anatase titanium dioxide(101) surface [I4_1/amd] (slab: large) was studied in the study of adsorption in HSE06+D4 (starting from r²SCAN's structures), where its adsorption energy of H2O by HSE06+D4 equals -0.82 eV, its adsorption energy of NH3 by HSE06+D4 equals -1.13 eV and its adsorption energy of H2O less that of NH3 by HSE06+D4 equals 0.31 eV.

Within the study of adsorption in HSE06+D4 (starting from r²SCAN's structures), tetragonal Nb2TaCuBa2O10(001) surface [P4/mmm] (slab: large) is found to have an adsorption energy of H2O by HSE06+D4 of -0.95 eV, an adsorption energy of NH3 by HSE06+D4 of -1.38 eV and an adsorption energy of H2O less that of NH3 by HSE06+D4 of 0.42 eV.